{"formula": "gaseous Cr(OHCH2O)(OH)Cl2", "xc": "ωB97M-V//ωB97X-D3(BJ)", "ground-state multiplicity": 3}
{"formula": "gaseous VH(vinyl)3⁻", "case": "rearranged, anion of: hydridotrivinylvanadium", "xc": "ωB97M-V//ωB97X-D3(BJ)", "ground-state multiplicity": 3}